Simulation summary

## CuAlSSe [Cc], point defect Sn(Al), 1 out of 10
PBEsol0 results
theoretical E_LUMO − E_HOMO: 1.217 eV
total spin moment per cell: 0.999 μ_B
largest on-site spin moment: 0.188 μ_B

## theta-Al2O3 [C2/m], (100) surface, 11.5 Å film
GGA-PBEsol results
γ_surf: 0.75 J m⁻²
experimental value: Al2O3 (phase not stated): mean surface energy 0.905 J/m² (face)